First-principles data

Ir₂SeTe₃Y₆ (C2/m)
functional: r2SCAN+rVV10
bare intraband plasma frequency ħω_p: 1.62 eV
smallest eigenvalue of the unscreened plasma frequency tensor: 1.34 eV
lowest plasmon frequency: 14.72 eV
total solar absorptance of an opaque surface: 61 %
visible transmittance T_vis at a film thickness of 10 nm: 48 %
spectral width of the hyperbolic regime: 0.00 eV

B₂Ru₃Y (P6/mmm)
functional: DFT-r2SCAN
bare intraband plasma frequency ħω_p: 4.52 eV
smallest eigenvalue of the unscreened plasma frequency tensor: 3.89 eV
lowest plasmon frequency: 12.26 eV
LSPR quality factor −ε′/ε″ (λ = 633 nm): 0.28
total solar absorptance of an opaque surface: 39 %
visible transmittance T_vis at a film thickness of 10 nm: 34 %

TiTaMnCo (F-43m)
functional: DFT-r2SCAN
bare intraband plasma frequency ħω_p: 3.87 eV
lowest plasmon frequency: 10.43 eV
total solar absorptance of an opaque surface: 45 %
visible transmittance T_vis at a film thickness of 10 nm: 15 %
average interband ε₂ between 800 and 2500 nm: 23

BBa₂Pd₆Sb (R3̄m)
functional: DFT-r2SCAN
bare intraband plasma frequency ħω_p: 2.52 eV
smallest eigenvalue of the unscreened plasma frequency tensor: 2.40 eV
lowest plasmon frequency: 11.11 eV
LSPR quality factor −ε′/ε″ (λ = 633 nm): 0.01
total solar absorptance of an opaque surface: 49 %
visible transmittance T_vis at a film thickness of 10 nm: 36 %

LaNiRhP2 (P4/nmm)
functional: DFT-r2SCAN
bare intraband plasma frequency ħω_p: 2.39 eV
smallest eigenvalue of the unscreened plasma frequency tensor: 2.27 eV
lowest plasmon frequency: 16.60 eV
total solar absorptance of an opaque surface: 48 %
visible transmittance T_vis at a film thickness of 10 nm: 23 %
spectral width of the hyperbolic regime: 0.00 eV

AgPrSb₂ (P4/nmm)
functional: r2SCAN+rVV10
bare intraband plasma frequency ħω_p: 4.56 eV
smallest eigenvalue of the unscreened plasma frequency tensor: 1.55 eV
lowest plasmon frequency: 14.19 eV
total solar absorptance of an opaque surface: 47 %
visible transmittance T_vis at a film thickness of 10 nm: 29 %
spectral width of the hyperbolic regime: 0.55 eV

CaLa₂RuY (P4/mmm)
functional: DFT-r2SCAN
bare intraband plasma frequency ħω_p: 3.12 eV
smallest eigenvalue of the unscreened plasma frequency tensor: 3.02 eV
lowest plasmon frequency: 10.20 eV
LSPR quality factor −ε′/ε″ (λ = 633 nm): 0.23
total solar absorptance of an opaque surface: 42 %
visible transmittance T_vis at a film thickness of 10 nm: 31 %

AuNiPdZn₃Zr₃ (P6̄)
functional: DFT-r2SCAN
bare intraband plasma frequency ħω_p: 3.11 eV
smallest eigenvalue of the unscreened plasma frequency tensor: 2.14 eV
lowest plasmon frequency: 13.66 eV
LSPR quality factor −ε′/ε″ (λ = 633 nm): 0.03
total solar absorptance of an opaque surface: 42 %
visible transmittance T_vis at a film thickness of 10 nm: 18 %

Ga4Al3 (C2/m)
functional: DFT-r2SCAN
bare intraband plasma frequency ħω_p: 9.44 eV
smallest eigenvalue of the unscreened plasma frequency tensor: 8.85 eV
lowest plasmon frequency: 14.38 eV
LSPR quality factor −ε′/ε″ (λ = 633 nm): 2.1
total solar absorptance of an opaque surface: 10 %
visible transmittance T_vis at a film thickness of 10 nm: 8 %

FeIrPuU (F4̄3m)
functional: DFT-r2SCAN
bare intraband plasma frequency ħω_p: 3.17 eV
lowest plasmon frequency: 14.78 eV
LSPR quality factor −ε′/ε″ (λ = 633 nm): 0.06
total solar absorptance of an opaque surface: 35 %
visible transmittance T_vis at a film thickness of 10 nm: 10 %
average interband ε₂ between 800 and 2500 nm: 52

MnSTe (P3m1)
functional: r2SCAN+rVV10
bare intraband plasma frequency ħω_p: 3.38 eV
smallest eigenvalue of the unscreened plasma frequency tensor: 2.90 eV
lowest plasmon frequency: 6.89 eV
total solar absorptance of an opaque surface: 54 %
visible transmittance T_vis at a film thickness of 10 nm: 29 %
spectral width of the hyperbolic regime: 0.00 eV

Ge₃PdTe₄ (Imm2)
functional: r2SCAN+rVV10
bare intraband plasma frequency ħω_p: 4.37 eV
smallest eigenvalue of the unscreened plasma frequency tensor: 3.64 eV
lowest plasmon frequency: 17.32 eV
LSPR quality factor −ε′/ε″ (λ = 633 nm): 0.64
total solar absorptance of an opaque surface: 27 %
visible transmittance T_vis at a film thickness of 10 nm: 13 %

Ni₂Y₆Zn (Immm)
functional: DFT-r2SCAN
bare intraband plasma frequency ħω_p: 1.77 eV
smallest eigenvalue of the unscreened plasma frequency tensor: 1.43 eV
lowest plasmon frequency: 12.61 eV
LSPR quality factor −ε′/ε″ (λ = 633 nm): 0.28
total solar absorptance of an opaque surface: 42 %
visible transmittance T_vis at a film thickness of 10 nm: 28 %

La₂O₂Sb (I4/mmm)
functional: DFT-r2SCAN
bare intraband plasma frequency ħω_p: 4.06 eV
smallest eigenvalue of the unscreened plasma frequency tensor: 0.19 eV
lowest plasmon frequency: 2.01 eV
above-plasmon transparency window width: 0.75 eV
total solar absorptance of an opaque surface: 54 %
visible transmittance T_vis at a film thickness of 10 nm: 95 %

Ba₂Mg₃Zn (R3̄m)
functional: DFT-r2SCAN
bare intraband plasma frequency ħω_p: 3.49 eV
smallest eigenvalue of the unscreened plasma frequency tensor: 3.41 eV
lowest plasmon frequency: 9.07 eV
LSPR quality factor −ε′/ε″ (λ = 633 nm): 0.92
total solar absorptance of an opaque surface: 33 %
visible transmittance T_vis at a film thickness of 10 nm: 40 %

Cu₂Sr₂Zn₃ (C2/m)
functional: DFT-r2SCAN
bare intraband plasma frequency ħω_p: 4.93 eV
smallest eigenvalue of the unscreened plasma frequency tensor: 3.78 eV
lowest plasmon frequency: 10.62 eV
LSPR quality factor −ε′/ε″ (λ = 633 nm): 0.87
total solar absorptance of an opaque surface: 33 %
visible transmittance T_vis at a film thickness of 10 nm: 40 %

Co₂GaGe₂ (P3̄m1)
functional: DFT-r2SCAN
bare intraband plasma frequency ħω_p: 3.99 eV
smallest eigenvalue of the unscreened plasma frequency tensor: 3.10 eV
lowest plasmon frequency: 19.42 eV
total solar absorptance of an opaque surface: 49 %
visible transmittance T_vis at a film thickness of 10 nm: 27 %
spectral width of the hyperbolic regime: 0.00 eV

Rh₄Sb₃Si (Pm)
functional: DFT-r2SCAN
bare intraband plasma frequency ħω_p: 3.31 eV
smallest eigenvalue of the unscreened plasma frequency tensor: 2.80 eV
lowest plasmon frequency: 19.36 eV
total solar absorptance of an opaque surface: 51 %
visible transmittance T_vis at a film thickness of 10 nm: 22 %
spectral width of the hyperbolic regime: 0.00 eV

CoRu (Pmma)
functional: DFT-r2SCAN
bare intraband plasma frequency ħω_p: 5.01 eV
smallest eigenvalue of the unscreened plasma frequency tensor: 4.29 eV
lowest plasmon frequency: 10.36 eV
LSPR quality factor −ε′/ε″ (λ = 633 nm): 0.25
total solar absorptance of an opaque surface: 27 %
visible transmittance T_vis at a film thickness of 10 nm: 8 %

Ga₄Sm₉ (I4/m)
functional: DFT-r2SCAN
bare intraband plasma frequency ħω_p: 1.87 eV
smallest eigenvalue of the unscreened plasma frequency tensor: 1.51 eV
lowest plasmon frequency: 13.00 eV
LSPR quality factor −ε′/ε″ (λ = 633 nm): 0.03
total solar absorptance of an opaque surface: 44 %
visible transmittance T_vis at a film thickness of 10 nm: 23 %

Ir₂Sr₂Zn (Immm)
functional: DFT-r2SCAN
bare intraband plasma frequency ħω_p: 4.07 eV
smallest eigenvalue of the unscreened plasma frequency tensor: 2.41 eV
lowest plasmon frequency: 12.23 eV
LSPR quality factor −ε′/ε″ (λ = 633 nm): 0.13
total solar absorptance of an opaque surface: 49 %
visible transmittance T_vis at a film thickness of 10 nm: 35 %

NiCuGa4 (I4/mcm)
functional: DFT-r2SCAN
bare intraband plasma frequency ħω_p: 6.60 eV
lowest plasmon frequency: 14.90 eV
LSPR quality factor −ε′/ε″ (λ = 633 nm): 0.40
total solar absorptance of an opaque surface: 29 %
visible transmittance T_vis at a film thickness of 10 nm: 21 %
spectral width of the hyperbolic regime: 0.00 eV

CaLaZn₂ (Fm3̄m)
functional: DFT-r2SCAN
bare intraband plasma frequency ħω_p: 4.57 eV
lowest plasmon frequency: 11.64 eV
LSPR quality factor −ε′/ε″ (λ = 633 nm): 0.19
total solar absorptance of an opaque surface: 38 %
visible transmittance T_vis at a film thickness of 10 nm: 24 %
average interband ε₂ between 800 and 2500 nm: 26

AgPt₁₂Sb₃ (P4/mmm)
functional: DFT-r2SCAN
bare intraband plasma frequency ħω_p: 2.21 eV
smallest eigenvalue of the unscreened plasma frequency tensor: 1.98 eV
lowest plasmon frequency: 22.84 eV
total solar absorptance of an opaque surface: 41 %
visible transmittance T_vis at a film thickness of 10 nm: 11 %
spectral width of the hyperbolic regime: 0.00 eV